r2SCAN-D4//ωB97X-D3(BJ) predicts that the gas-phase dissociative ionization e⁻ + SnF(dmamp) → SnF⁺ + dmamp + 2 e⁻ (dmamp: 1-dimethylamino-2-methyl-2-propoxo) (remark: not checked against measurements) has a thermochemical threshold at 0 K of 11.36 eV.